Simulation summary

PBE+D3(BJ) gives tetragonal CaH2 in P4/nmm (at a pressure of 16 GPa) an enthalpy with the P42/mnm phase taken as zero of -371.9 meV per atom.